Calculated properties

[HISS] P on Si's site near the interface of pseudomorphic Si0.5Ge0.5 on Si(001), located in Si, interface 1 at a distance of 3.4 Å (remark: one site in one model; shallow levels aren't counted): q (E_VBM ≤ EF ≤ E_CBM, Si0.5Ge0.5) = 1 e
[DFT (r2SCAN)] amorphous In-Ga-Zn oxide (In:Ga:Zn = 1:1:2), O atom (bonded to 2 In and 2 Zn; 3.63 Å from the defect) at two interstitial H from a split H2 (charge 0; as one H on metal and a hydroxyl; the metals nearest to either H are Zn at 1.6 Å, Zn at 2.5 Å, In at 2.6 Å, In at 2.6 Å and In at 2.8 Å) (remark: such values missed their lab check; a learned potential made the glass): nuclear quadrupole coupling constant C_Q of ¹⁷O = -1.84 MHz, electric field gradient asymmetry parameter = 0.29
[DFT (r2SCAN)] wurtzite gallium(III) nitride, (Zn_Ga–Si_Ga) defect complex, charge 0, C1 symmetry, local vibrational mode: the 7th highest of 8, in a phonon gap: mode kinetic energy fraction on the defect Si = 0.43, fraction of the mode's kinetic energy on an N atom 1.79 Å from the defect's Si (larger fraction of 2 such atoms) = 0.12, fractional contribution to the kinetic energy of the mode from one nitrogen atom located 1.78 Å from the defect silicon = 0.07, proportion of the vibrational mode's kinetic energy carried by an N neighbour 1.79 Å away from the Si of the defect (lesser share of 2 such neighbours) = 0.05, fractional contribution to the kinetic energy of the mode from one nitrogen atom located 1.74 Å from the defect silicon = 0.04, tilt of the defect Si atom's oscillation direction away from the c-axis = 18 °
[r2SCAN on HSE06 geometries] zinc-blende gallium(III) phosphide, (H_i–V_Ga) defect complex, charge -1, spin 1/2, about Cs symmetry, nucleus: P with 4 Ga at 2.36 to 2.38 Å, 3.82 Å from the atom with the most spin, mean of 2 alike (remark: the isotropic part lacks core polarization): isotropic component of the phosphorus-31 hyperfine tensor = 48.4 MHz, ³¹P anisotropic hyperfine coupling constant b (A∥ = a + 2b) = 17.8 MHz
[ωB97M-V//r2SCAN+rVV10] fluorinated m-HfO2(-111), F areal density 18.3 × 10¹⁴ cm⁻², reaction Hf* + 4 F* + 2 C2H6(g) → Hf vacancy + HfF2(C2H5)2(g) + 2 HF(g) at a top Hf atom (originally bonded to 6 F; already out on the surface, 6.3 Å from its lattice site), rebuilt surface, 1.31 nm² simulation cell (remark: r2SCAN+rVV10 missed its lab check on which materials etch; the surface has many rebuilt forms, and lower ones may exist; the surface is metastable, as it has a lower form): overall energy of reaction per atom etched = 7.33 eV
[binary-encounter-Bethe (BEB) theory on G0W0 levels//ωB97X-D3(BJ)] gaseous ZrClBr3, name: tribromochlorozirconium (remark: not checked against measurements): total ionization cross section at an incident electron energy of 100 eV = 18.8 Å², total ionization cross section at an incident electron energy of 200 eV = 14.2 Å², total ionization cross section at an incident electron energy of 500 eV = 8.01 Å², total ionization cross section at an incident electron energy of 1000 eV = 4.77 Å²
[DFT (LDA)] oxygen-deficient monoclinic HfO2 (P21/c) with Y at a cation fraction of 12.5%, compensating vacancies at 3.12% of the oxygen positions and plane-by-plane dopant filling of contiguous cation planes normal to the polar cell's b axis, Hf28Y4O62 supercell, zero stress: mean static relative permittivity at constant strain = 17.2, smallest principal component of the clamped static dielectric tensor = 14.7, intermediate principal component of the static permittivity tensor (clamped) = 18.0, largest principal static dielectric constant at fixed strain = 18.8
[hybrid DFT (HSE06)] theta-aluminum oxide, (Si_Al–N_O) defect complex, lowest formation energy configuration for each q (remark: not checked against measurements): lowest principal elastic dipole moment at charge 0 (positive sign: defect expands the lattice) = -3.2 eV, middle principal value of the elastic dipole tensor Pij at q = 0 (positive = expands the crystal) = -1.6 eV, P1 in the 0 charge state (elastic dipole principal values ordered P1 ≥ P2 ≥ P3, positive for dilatation of the crystal) = 1.6 eV
[HSE06 on r2SCAN geometries] amorphous In-Zn oxide (In:Zn = 5:1), In atom (bonded to 6 O; 3.23 Å from the defect) at an O vacancy (charge +2; the missing O was bonded to 1 In and 2 Zn; nearest metals In at 2.2 Å, Zn at 2.3 Å, Zn at 2.5 Å, In at 3.2 Å and In at 3.7 Å) (remark: such values missed their lab check, which had only other elements; a learned potential made the glass): indium-115 quadrupolar coupling C_Q = -239 MHz
[rev-vdW-DF2] reaction Rh(cod)(Cp)* → Rh(Cp)* + cod* on Rh(111) precovered with 1.3 (Cp) per nm², 1.57 nm² cell, cod: 1,5-cyclooctadiene (remark: this method missed its lab check on clean surfaces' barriers; DFT didn't follow the whole path): transition-state energy relative to the adsorbed reactant = 1.66 eV, apparent activation energy relative to the gas-phase reactant = 0.48 eV
[HSE06 on r2SCAN+rVV10 geometries] polar orthorhombic (Pca21) ZrO2 with uncompensated vacancies on 3.12% of the O sites, clamped to the polar phase's (001) plane at 0% biaxial strain, in its own lowest orientation, Zr32O62 cell (remark: not checked against measurements): calculated energy gap (counting any defect levels) = 2.22 eV
[harmonic transition-state theory on r2SCAN+rVV10//rev-vdW-DF2] the reaction Mo(C6H6)2* → Mo(C6H6)* + C6H6* on Mo(110) precovered with 9.1 CO per nm², 1.75 nm² cell (remark: the same calculation in rev-vdW-DF2 missed its lab check on clean surfaces' barriers; the program warned about an electronic state; the barrier may be too high, as the path starts above the reactants' lowest state; the path may rise further; only an estimate, as no saddle converged; may be too fast, as any rise to the separated fragments isn't counted): log10 of the forward rate constant in s⁻¹ at 200 °C = 2.9, log10 of the forward rate constant in s⁻¹ at 300 °C = 4.6, log10 of the forward rate constant in s⁻¹ at 400 °C = 5.7
[rev-vdW-DF2] amorphous SiO2 with 4.1 OH per nm², band of the O-H stretch of hydrogen-bonded OH bonded to Si (mixed with the O-H stretch of weakly hydrogen-bonded OH bonded to Si; the higher in wavenumber of 2 such; one mode per cell) at the reacting site before the step O-H* + O-Si(nPr)Cl2* → (O)2Si(nPr)Cl* + HCl (earlier: Si(nPr)Cl3 binds at O-H and loses Cl as HCl), 1.5 nm² cell (remark: such values missed their lab check in r2SCAN+rVV10; one small patch, and a learned potential made the glass): harmonic wavenumber = 3579 cm-1
[ωB97X-D3(BJ)] the reactant complex of the gas-phase protolysis Ti(OH)2Cl2 + H2O → Ti(OH)3Cl + HCl, singlet: titanium–chlorine distance for the bond that the reaction cleaves = 2.25 Å, Ti-Cl MBO (bond broken on reaction) = 0.95, hydrogen–oxygen distance for the bond that the reaction cleaves = 0.97 Å, H-O MBO (bond broken on reaction) = 0.96, titanium–oxygen distance for the bond that the reaction forms = 2.38 Å, titanium-oxygen bond order from Mayer analysis for the bond that the reaction forms = 0.29
[HSE06 on r2SCAN geometries] amorphous GaZnO_x (Ga/Zn = 1/2), O atom (bonded to 1 Ga and 3 Zn; 3.82 Å from the defect) at an O vacancy (charge +2; the missing O was bonded to 1 Ga and 3 Zn; nearest metals Zn at 2.1 Å, Zn at 2.3 Å, Zn at 2.5 Å, Ga at 3.1 Å and Zn at 3.3 Å) (remark: such values missed their lab check; a learned potential made the glass; includes a lasting rearrangement of the glass): nuclear quadrupole coupling constant C_Q of ¹⁷O = 1.48 MHz
[r2SCAN+rVV10] Si(100)-(2×1), with one F on each dimer atom, etch step F2(g) → 2 F (together on the site's own Sn), with the surface's Si-Sn parted, and Si-F formed, and Sn-F parted (the first reaction of F2 near the Sn-Si dimer bond of (*Si)2(*SiF)SnF; Sn in place of the reacting Si atom), 1.18 nm² cell: ZPE correction to E_ads (before reaction) = 0.02 eV, zero-point vibrational energy (ZPVE) contribution to the reaction energy from isolated reactants to product = 0.03 eV
[DFT-PBEsol] NiSi2 [Fm-3m], randomly placed W atoms on Ni sites, 5.8 per 100 lattice sites, or 17% of the Ni sites: typical nearest-neighbour W–W separation = 3.39 Å, typical dNN(W→Ni) = 3.88 Å, typical dNN(W→Si) = 2.44 Å, typical nearest-neighbour Ni–Ni separation = 3.67 Å, typical dNN(Ni→Si) = 2.29 Å, typical nearest-neighbour Si–Si separation = 2.59 Å
[PBEsol ΔSCF on r2SCAN+rVV10 geometries] MgO with a hydroxylated (111) face carrying bridging OH at an areal density of 13.1 nm⁻², C atom (in C5H5MgO3; bonded to H and 2 C; C-C 1.36 to 1.50 Å) of the adsorbed product of the step O-Mg(C5H5)* + O3 → O-Mg(C5H5O3)* (earlier: MgCp2 binds at O-H and loses Cp as CpH), at a coverage of 1.09/nm² (remark: its lab check passed, but had no case like this; the product may have lower forms): binding energy Eb of the carbon 1s level with respect to the vacuum level of the surface without adsorbates (calibrated to one measured line) = 287.02 eV
[DFT (r2SCAN)] amorphous In-Ga-Zn oxide (In:Ga:Zn = 1:2:1), O atom (bonded to 2 Ga and 1 Zn; 3.09 Å from the defect) at an O vacancy (charge +2; the missing O was bonded to 1 In and 2 Zn; nearest metals Zn at 2.0 Å, In at 2.0 Å, Zn at 2.1 Å, Ga at 3.5 Å and In at 3.7 Å) (remark: not checked against measurements; a learned potential made the glass; includes a lasting rearrangement of the glass; without the cell's charged background, about 0.2 eV higher per unit of positive charge; with the core hole its sign may differ): initial-state O 1s core-level shift (CLS) from the mean O binding energy in the defect-free film = 1.12 eV, initial-state O 1s core-level shift (CLS) from the same atom's binding energy in the pristine structure = 0.40 eV
[DFT-PBEsol] O diffusion along the coincidence interface of Ir(111) with N-terminated wurtzite AlN(000-1), lattices matched 4:3 by surface cells, in-plane rotation 30°, AlN lattice strained to fit by 1% and 1% (remark: the same calculation in r2SCAN missed its lab check; an idealized interface; metastable, as the host can rebuild around the defect): segregation energy from the Ir lattice interior, most stable bulk site as reference (negative = stable segregation) = -2.23 eV
[r2SCAN+rVV10] antipolar Pbca-Hf0.5Zr0.5O2 with 18.8% of the host cations replaced by thulium and 4.69% of the oxygen sites left vacant to compensate, 0 GPa, Hf13Zr13Tm6O61 quasirandom supercell, single configuration (remark: a more distorted form of the stress-free antipolar phase is lower): ECN(O) = 3.4, mean interatomic distance from O to its bonded neighbors = 2.152 Å
[r2SCAN+rVV10] β-Si3N4(0001) surface terminated with 6.0 NH2 and 6.0 NH per nm², band of the N-H stretch of weakly hydrogen-bonded NH bonded to two Si (one mode per cell) at the reacting site before the step N-HfCl3* + N2H4 → N-HfCl2(NHNH2)* + HCl (earlier: HfCl4 binds at N-H and loses Cl as HCl), 1.5 nm² per periodic cell (remark: not checked against measurements): IR intensity per cell with the field normal to the surface = 12 km/mol
[r2SCAN+rVV10] a bilayer of HfSSe (S-Hf-Se from the bottom) on SnS2 in AbC AcB stacking, sites lettered from the bottom, anions in capitals, strained to a common lattice (remark: not checked against measurements): spacing of the atomic planes bounding the van der Waals gap = 3.116 Å, dipole potential step (upper vacuum relative to lower vacuum) = -4.1 mV, rigid-layer shear (C) mode frequency = 13.5 cm-1, interlayer breathing mode of rigid layers = 30.0 cm-1, interlayer electron transfer (bottom to top) = -1.43 ×10¹² cm⁻²
[DFT (r2SCAN)] SiC (silicon carbide) [#216], S_C substitutional defect at a 30° Shockley partial with C core, Burgers vector 1/6⟨112⟩, line along ⟨110⟩, glide plane (111), core structure: glide set, with its core atoms paired along the line, one defect per 12.3 Å of line: shortest interatomic distance from S in the bulk crystal (charge state +2) = 2.18 Å, Löwdin charge of S in the bulk, charge state +2 = 0.02 e